Crystal  Space group  System  Theory  Remark  Result
bilayer of GaSe-type Ga2SeTe (Se-Ga-Ga-Te from the bottom) sliding from AbbA BccB to AbbA CaaC stacking  -  bottom-up stacking notation, uppercase anions  HSE06-D3(BJ) on r²SCAN+rVV10 geometries  not checked against measurements  change in electrostatic potential difference across the slab (vacuum above minus vacuum below) 41.9 mV; switchable 2D polarisation (half the magnitude of the change in vertical dipole per unit area) 0.185 pC/m
ferroelectric Pca2_1 ZrO2(001) film sandwiched between Zr-terminated ZrB2(0001) electrodes under short-circuit conditions  -  8-cation-layer monodomain film, abrupt interfaces, AlB2-type ZrB2 electrodes strained to match, cubic fluorite as the polarization reference  r²SCAN+rVV10  not checked against measurements  lower principal misfit strain in the electrode fitted to the film (+ tensile, − compressive) -4.1 %; algebraically larger principal strain of the electrode made commensurate with the film (compression negative) -3.9 %
intermediate structure in the gas-phase conversion of RhH(PF3)3 and H2 into RhH3(PF3)3 by oxidative addition  -  singlet, with both the reactant and the product bonds  PW6B95-D3(BJ)//ωB97X-D3(BJ)  not checked against measurements  enthalpy relative to the separated reactants at 298 K -21.7 kJ/mol
rutile GeO2  P42/mnm  Be on Ge's site  hybrid DFT (HSE06)  -  nearest-neighbour distance d_NN of Be (neighbour: O), charge 0 1.63 angstrom; Be displacement from the ideal lattice site, charge state 0 0.51 angstrom; nearest-neighbour distance d_NN of Be (neighbour: O), charge -1 1.68 angstrom; Be displacement from the ideal lattice site, charge state -1 0.21 angstrom; nearest-neighbour distance d_NN of Be (neighbour: O), charge -2 1.84 angstrom; Be displacement from the ideal lattice site, charge state -2 0.03 angstrom
aminated monoclinic HfO2(001) bearing 3.8 μ-NH2 and 3.8 μ-OH per nm²  -  loss peak (mostly the antisymmetric N-H stretch of NH2 bonded to two Hf) in the infrared difference spectrum (after less before, reacting groups only, field normal to the surface, 20 cm-1 line width) of the step N-H* + MoO2Cl2 → N-MoO2Cl* + HCl, in-plane cell area of 1.1 nm²  r²SCAN+rVV10  such values missed their lab check in r2SCAN+rVV10; the product may have lower forms  vibrational frequency in the harmonic approximation 3556 cm⁻¹
added chlorine atom in amorphous Ru80P20  -  one supercell, lowest-energy site, neighbors Ru 2.31, Ru 2.34, Ru 2.38, Ru 2.47, Ru 2.56, Ru 2.79 Å, no zero-point energy  DFT (r2SCAN)  not checked against measurements; a most stable site has a host atom moved to another place, and a lower one may have been missed; a learned potential made the glass  solution energy E_s per dissolved atom at the energetically preferred site, from Cl2 gas 1.57 eV
AlH2(a) → AlH(a) + H(a) on the Al-terminated (10-11) face of Ni2Al3  -  -  RPBE//rev-vdW-DF2  this method puts whole depositions too far uphill  energy change of the surface reaction, each species adsorbed on its own -0.28 eV
reaction Rh(CH2CHCHCH2)(Cp)* → Rh(CH2CHCHCH)(Cp)* + H* on Rh(111) precovered with 12.7 H per nm²  -  in-plane cell area 1.57 nm²  harmonic transition-state theory on r²SCAN+rVV10//rev-vdW-DF2  the same calculation in rev-vdW-DF2 missed its lab check on clean surfaces' barriers; the slab's lower magnetic state isn't used; may be too fast, as any rise to the separated fragments isn't counted  log10 of the reactive sticking probability at 300 °C, assuming no blocking by the layer 0.0
amorphous In-Zn-O with In:Zn = 2:1  -  O atom (neighbours Zn at 1.83 Å (which has 3 O), Zn at 1.97 Å (5 O), In at 2.04 Å (4 O); 2.59 Å from the defect) at an O vacancy (charge +2; the missing O was bonded to 1 In and 3 Zn; nearest metals Zn at 1.9 Å, Zn at 2.3 Å, Zn at 2.4 Å, In at 2.5 Å and In at 3.3 Å), 1 eV broadening applied, energy calibrant: measured ZnO peak  r²SCAN with a full core hole  not checked against measurements; a learned potential made the glass  O K-edge absorption cross section at the 1st of 4 peaks 0.86 Mb; X-ray absorption cross-section σ at the 2nd of 4 O K-edge peaks 1.02 Mb; oxygen K-edge X-ray absorption cross section at peak 3 of 4 0.52 Mb; oxygen K-edge X-ray absorption cross section at peak 4 of 4 0.37 Mb
amorphous In-Zn-O with In:Zn = 1:5  -  Zn atom (bonded to 4 O; to 3 O without the defect; 3.71 Å from the defect) at interstitial H (charge -1; as H on metal; nearest metals Zn at 1.7 Å, Zn at 1.7 Å, Zn at 1.7 Å, Zn at 3.3 Å and Zn at 3.4 Å)  DFT (r2SCAN)  such values missed their lab check; a learned potential made the glass; usually not the lowest form at this charge  ⁶⁷Zn NMR quadrupolar coupling parameter C_Q 26.2 MHz; quadrupolar asymmetry parameter η_Q 0.21
2H-AlN  -  O–S defect pair (ON–SN), charge +1, spin 1/2, about C1 symmetry, nucleus: Al with 2 N at 1.86 to 1.87 Å, 1 O at 1.97 Å and 1 S at 2.28 Å, with the most spin  DD-PBE0 on HSE06 geometries  this charge is never the stable one; the sign means little, as η is near 1  ²⁷Al quadrupolar coupling constant -8.83 MHz
hexagonal VSi2  P6_222  random distribution of interstitial oxygen, c = 12.2/100 per lattice site, FM starting guess  DFT (PBEsol)  the interstitials may not be on their most stable site  d_min(O–O) 2.21 angstrom; smallest separation between any oxygen atom and its nearest vanadium neighbour 1.89 angstrom; smallest separation between any oxygen atom and its nearest silicon neighbour 1.67 angstrom; d_min(V–V) 2.65 angstrom; smallest separation between any vanadium atom and its nearest silicon neighbour 2.33 angstrom; d_min(Si–Si) 2.32 angstrom
reaction Cu(hfac)2(g) + 14 (CH3)2NNH2(g) → Cu(s) + 14 CH3NCH2(g) + 6 HCN(g) + 4 CO(g) + 13 H2(g) + 4 N2(g) + 12 HF(g)  -  hfac: hexafluoroacetylacetonate  rev-vdW-DF2  this method missed its lab check, putting depositions too far uphill  reaction energy (electronic) 12.47 eV; Gibbs reaction energy at 200 °C, all gases at 1 bar each -20.06 eV; Gibbs reaction energy at 300 °C, all gases at 1 bar each -25.72 eV; Gibbs reaction energy at 400 °C, all gases at 1 bar each -31.44 eV
KTaO3 perovskite  -  (111)-oriented film, +2% biaxial strain, Cm, a_pc ≤ b_pc ≤ c_pc, single-domain, 0 K, clamped  DFT (LDA)  the same calculation in r2SCAN+rVV10 missed its lab check; functionals disagree over twofold along one direction; functionals disagree on how polar it is; the cell is polar, so this may be a frozen ferroelectric's response; the soft mode is very sensitive to the pseudopotentials  lowest principal static k-value 350; intermediate principal component of the diagonalized static dielectric tensor 1200; ε_static (largest eigenvalue) 1560
the aqueous cleavage of the Si-Si bond of Si(SiH3)(OH)2-SiH3 (a cluster model of silicon) by HF  -  6 further explicit waters, etchant at 1 mol/L, associative path  ωB97M-V/SMD//B3LYP-D4  this method missed its lab check; the change with temperature is unreliable; rough, as its top isn't a saddle  largest free energy barrier at 80 °C measured from the reactants or any preceding minimum 74.6 kJ/mol; log10 of the reaction rate per bond in 1/s from the Eyring equation at 80 °C with 1 M etchant 1.8
gas-phase formation of SiBr2I2 and HBr from SiBr3I and HI by protonolysis  -  -  PW6B95-D3(BJ)//ωB97X-D3(BJ)  the same calculation in ωB97M-V missed its lab check on activation energies  ΔH‡ (298 K, singlet path, vs. separated reactants) 158.2 kJ/mol